DFT results

GeSn₁₁ in P31m
functional: GFN1-xTB (tight binding)
remark: without LO-TO splitting
top zone-centre optical mode: 235 cm-1

mercury gallium oxide (Hg₃Ga₂O₆) in R3̄c
functional: SevenNet-0+D3(BJ) (machine-learned potential)
lowest optical-branch frequency at the BZ center (negative for an imaginary mode): 31.40 cm-1

intermetallic Ag₈In₃Sn in R3m
functional: r2SCAN+SOC
remark: doubtful: the k-mesh, or the interpolation on it, may be too coarse
density of states within about 0.4 eV of the Fermi energy: 0.326 states/eV per atom

NiTe5 in Cmmm
functional: DFT-PBEsol
mean atomic volume: 28.1 Å^3/atom

Rb₂GeSe₂O₈ in R3̄m
functional: DFT-r2SCAN
elastic-constant Debye temperature T_D: 312.3 K

intermetallic FeNi₆ in R3̄m
functional: EAM (force field)
lowest optical-branch frequency at the BZ center (negative for an imaginary mode): 59.38 cm-1

intermetallic VCu₇ in Fm3̄m
functional: DFT-HSE06
net magnetization: 0.37 μ_B/atom

sodium lutetium oxide (NaLuO₂) in I4₁/amd
functional: DFT-r2SCAN
ΔE_f: -3.09 eV atom⁻¹